First-principles data

Compound; Theory; Remark; Electron barrier height [eV]; Hole barrier height [eV]
R-3 Mo3Te4(10-11) on Pna21 CdP2(010); r2SCAN+rVV10 with HSE06 band edges; this method failed a lab check: a barrier's change between two metals on one substrate; 1.80; 0.32